Calculated properties

formula, case, method, remark, core-level C 1s binding-energy shift (relative to C bonded to 2 O and C in gaseous tBuCOOH) [eV]
α-cristobalite SiO₂(101) surface with 2.4 OSi(CH3)3 and 2.4 OH groups per nm², "C atom (in C5H10O2; bonded to 2 O and C, and to C of the surface) of reacted tBuCOOH (turned into C6H13O2 (with CH3 from the slab, on Si)), areal coverage of 0.61 per square nanometer", PBEsol ΔSCF on r2SCAN+rVV10 geometries, not checked against measurements; one of several forms of this termination; other products may be lower, -1.54